DFT results

crystal & symmetry & case & functional & BEEF-vdW error estimate for E_ads(Cl) [eV] & BEEF-vdW ensemble standard deviation of the OH adsorption energy [eV] & BEEF-vdW error estimate for the adsorption energy of Cl relative to that of OH [eV] \\
\hline
Cu4Be & I4/mmm & (105) surface plane, slab: large & the study of adsorption in BEEF-vdW (on RPBE's structures) & 0.16 & 0.33 & 0.23 \\
Cu4Si & P213 & (110) surface, slab: large & the study of adsorption in BEEF-vdW (on RPBE's structures) & 0.12 & 0.17 & 0.13 \\